* Fe2Mo3N6 [No. 162], transition: Curie: DFT-r2SCAN energy of the spin-disordered state relative to the magnetically ordered state 30 meV per spin, fraction of the local moment magnitude retained in the spin-disordered state 98 %, pressure change on spin disordering -0.4 GPa
* FeCr(BO3)2 [No. 148], transition: Curie: DFT-r2SCAN energy of the spin-disordered state relative to the magnetically ordered state 47 meV per spin, fraction of the local moment magnitude retained in the spin-disordered state 101 %, pressure change on spin disordering 0.7 GPa
* MnV2O5 [C2/c], transition: Curie: DFT-r2SCAN energy of the spin-disordered state relative to the magnetically ordered state 44 meV per spin, fraction of the local moment magnitude retained in the spin-disordered state 93 %, pressure change on spin disordering -0.3 GPa
* Fe2O3 [No. 5], transition: Curie: DFT-r2SCAN energy of the spin-disordered state relative to the magnetically ordered state 129 meV per spin, fraction of the local moment magnitude retained in the spin-disordered state 101 %, pressure change on spin disordering 2.0 GPa
* CsFeO2 [Cc], transition: Curie: DFT-r2SCAN energy of the spin-disordered state relative to the magnetically ordered state 235 meV per spin, fraction of the local moment magnitude retained in the spin-disordered state 103 %, pressure change on spin disordering 1.4 GPa
* CrO [No. 131], transition: Néel: DFT-r2SCAN energy of the spin-disordered state relative to the magnetically ordered state 143 meV per spin, fraction of the local moment magnitude retained in the spin-disordered state 101 %, pressure change on spin disordering 2.2 GPa
* Fe6ZnInH2 [No. 225], transition: Curie: DFT-PBE energy of the spin-disordered state relative to the magnetically ordered state 189 meV per spin, fraction of the local moment magnitude retained in the spin-disordered state 93 %, pressure change on spin disordering 0.2 GPa
* Fe(OH)2 [No. 164], transition: Néel: DFT-r2SCAN energy of the spin-disordered state relative to the magnetically ordered state 12 meV per spin, fraction of the local moment magnitude retained in the spin-disordered state 100 %, pressure change on spin disordering 0.2 GPa
* Co3Ni [No. 194], transition: Curie: DFT-r2SCAN energy of the spin-disordered state relative to the magnetically ordered state 339 meV per spin, fraction of the local moment magnitude retained in the spin-disordered state 91 %, pressure change on spin disordering 2.1 GPa
* MgMn6In2Ga2Sn2 [No. 191], transition: Néel: DFT-r2SCAN energy of the spin-disordered state relative to the magnetically ordered state 84 meV per spin, fraction of the local moment magnitude retained in the spin-disordered state 101 %, pressure change on spin disordering 1.2 GPa
* Bi2Mn2Se5 [No. 164], transition: Néel: DFT-r2SCAN energy of the spin-disordered state relative to the magnetically ordered state 3 meV per spin, fraction of the local moment magnitude retained in the spin-disordered state 100 %, pressure change on spin disordering 0.0 GPa
* Fe3Rh [No. 225], transition: Curie: DFT-PBE energy of the spin-disordered state relative to the magnetically ordered state 199 meV per spin, fraction of the local moment magnitude retained in the spin-disordered state 90 %, pressure change on spin disordering -3.0 GPa